First-principles data

Within r2SCAN, a (010) slab of BaLaW2ON5 in Cm, no. 8 is found to have a surface formation energy of 2.3 J/m2.
A (031) slab of Pd5Tl3 in Pmma, no. 51 was studied in r2SCAN, where its E_vac − EF equals 4.2 eV.
Within r2SCAN, TaMoN2 in Pnma, no. 62 is found to have a theoretical density of 12.12 g/cc, an atomization energy per atom of 6.70 eV atom⁻¹ and a D(EF) of 0.185 per eV per atom.
Within r2SCAN, PaNi5 in P6/mmm is found to have a mean atomic volume of 13 Å³/atom.